{"formula": "cyclo[C(CHC)CH(O)CHCHCHCH](ads) + O(ads) → cyclo[C(CHC)CH(O)CCHCHCH](ads) + OH(ads) on Ru(10-15)", "xc": "harmonic transition-state theory on rev-vdW-DF2", "remark": "this method missed its lab check on barriers", "log10 k_fwd (s⁻¹ per site, unit coverages) at 200 °C": -6.5, "log10 k_fwd (s⁻¹ per site, unit coverages) at 300 °C": -3.1, "log10 k_fwd (s⁻¹ per site, unit coverages) at 400 °C": -0.8, "300 °C reverse rate constant per site at unit coverages, log10(k/s⁻¹)": 4.0}
{"formula": "reaction Mo((CH3)3CN)(NH3)* → Mo((CH3)3CN)* + NH3* on Mo/N-terminated β-Mo2N(001)", "xc": "harmonic transition-state theory on r2SCAN+rVV10//rev-vdW-DF2", "remark": "the same calculation in rev-vdW-DF2 missed its lab check on barriers", "log10 of the rate constant of the forward reaction in s⁻¹ at 200 °C": 5.8, "log10 of the rate constant of the forward reaction in s⁻¹ at 300 °C": 7.1, "log10 of the rate constant of the forward reaction in s⁻¹ at 400 °C": 8.0}
{"formula": "an isolated pair of neutral In and Sb atoms", "case": "lowest electronic state found, relative to the separate atoms", "xc": "scalar-relativistic ωB97M-V", "remark": "not checked against measurements", "V(r = 2.4 Å) [eV]": -0.889, "V(r = 2.6 Å) [eV]": -1.332}
{"formula": "free pair of neutral scandium and chromium atoms", "case": "lowest electronic state found, spin-unrestricted", "xc": "scalar-relativistic r2SCAN", "⟨S²⟩ at 0.2 Å": 0.76, "⟨S²⟩ at 0.25 Å": 0.76, "⟨S²⟩ at 0.3 Å": 0.77, "⟨S²⟩ at 0.35 Å": 0.77, "⟨S²⟩ at 0.4 Å": 0.77, "⟨S²⟩ at 0.45 Å": 0.77}